crystal & space group & case & method & remark & result \\
\hline
simple cubic polonium (1 1 1) surface & - & thickness t = 11.4 Å & r2SCAN+SOC & - & work function 4.71 eV \\
Y5Ge3 & P63/mcm & Bi substituting for Y (8-fold site), 1 in 20 & DFT-r2SCAN & - & lattice constant a 8.549 Å; lattice constant c 6.373 Å; mean distance from the doped site to its 8 nearest neighbours 3.186 Å; change in volume per atom 0.132 % \\
BeHg3S4 & P-43m & - & MVS & - & mean electron mass 0.18 m_e \\
ordered Ga$_{0.8}$Al$_{0.2}$P$_{0.6}$Sb$_{0.4}$ & Cm & - & r2SCAN+D3(BJ)+SOC & - & calculated widest gap near the Fermi level 0.790 eV; calculated gap between filled and empty levels 0.790 eV \\
Ni$_{5}$Pd$_{3}$Cu$_{4}$Sn$_{4}$ & Pmmm & - & r2SCAN+rVV10 & - & volume 13.7 Å³/atom \\
strontium dialuminate & C2/c & calcium-for-strontium substitution (Ca$_{Sr}$), 1-in-4 replacement & WC & doubtful: it includes the strain energy of another functional's geometry & substitution energy 0.17 eV \\
ordered Sn$_{0.6}$Ge$_{0.4}$SSe & Cm & 2D sheet, 1-layer-thick film & HISS & - & calculated smallest direct gap 1.448 eV \\
V5MnRu4 & P4/mmm & (110) surface, 8.3 Å film & DFT-PBEsol & - & surface energy 2.76 J/m2 \\